First-principles data

formula	symmetry	method	bulk elastic modulus [GPa]
monoclinic Mn2CrSbO6	P21/c	r2SCAN+U	194
hexagonal Ni3Cu	P-6m2	DFT-r2SCAN	197
rhombohedral Fe3Co8Ga5	R-3m	DFT-r2SCAN	190
orthorhombic Zr3Pd	Cmcm	DFT-r2SCAN	108